RPBE ΔSCF on r²SCAN+rVV10 geometries predicts that a surface Co atom (bonded to 9 Co, and to F and Cl of the adsorbate; 0.2 Å above the adsorbate-free surface's top heavy atom) beside reacted ClF3 (split into Cl (on Co) and 3 × F (on Co)) on bare (0001)-oriented cobalt surface (coverage 1.19 per nm²) (remark: its lab check passed, but had no case like this; its calibration, in a metal, may not carry over; other products may be lower; about the mean of a spin-split line) has a core-level Co 2p3/2 binding energy (from the Fermi level, calibrated to one measured line) of 778.07 eV.
r²SCAN ΔSCF on r²SCAN+rVV10 geometries gives a surface Co atom (bonded to 7 Si, and to Cl of the adsorbate; 0.5 Å below the adsorbate-free surface's top heavy atom; one of 2 alike) beside reacted Cl2 (split into 2 × Cl (on Co and Si)) on bare CoSi<sub>2</sub>(111) slab whose topmost trilayer is Si–Co–Si (coverage 0.91 per nm²) (remark: its lab check passed, but had no case like this; its calibration, in a metal, may not carry over; other products may be lower) a core-level Co 2p3/2 binding energy (from the Fermi level, calibrated to one measured line) of 778.23 eV.
r²SCAN ΔSCF on r²SCAN+rVV10 geometries gives a Co atom (bonded to 4 C, and to 2 Si and 2 Ni of the surface) of intact adsorbed CoCp(CO)2 on pristine (010) facet of Pnma NiSi (smallest lattice constant b) (coverage 0.89 per nm²) (remark: its lab check passed, but had no case like this; the thin slab distorts; the surface is metastable, as it has a lower form; partly dissociated, with a bond stretched by over 18%; its calibration, in a metal, may not carry over; a bond of the surface opens; less sure for a transition metal in a compound) a core-level Co 2p3/2 binding energy (from the Fermi level, calibrated to one measured line) of 778.81 eV.